- Ge2SeTe2 (space group Cmc2_1): PBEsol E_form -0.09 eV atom⁻¹
- Au3PSSe3 (space group Cm): MN15 V/N 23.2 Å3/atom
- As5Ga6P (space group C2): GW (G0W0@PBEsol) calculated E_g 1.42 eV
- Co5Ni3Pt2 (space group P3m1): BEEF-vdW D(E) averaged from about 0.2 eV below to about 0.2 eV above E_F 1.109 states/eV per atom, spin polarization ratio near the Fermi energy -71.70 %, maximum local spin moment 1.873 μB
- FeB2 (space group P6/mmm), on the lattice of TaB2: BLYP calculated E_g 0.00 eV
- CrNi2Sn (space group Pm-3m): MACE-MPA-0 (machine-learned potential) (remark: not the ground state) polycrystalline longitudinal elastic wave velocity v_l 4.543 km s⁻¹, transverse wave speed c_T in a polycrystalline solid 2.001 km s⁻¹, Debye characteristic temperature from elastic data 278.1 K
- AgPt (space group R-3m), +1% equibiaxial strain in (0001): r2SCAN strain perpendicular to the (0001) plane -0.935 %
- ordered PdSi1.5Ge0.5 (space group Pn-3m): PBEsol V/N 16.4 Å3/atom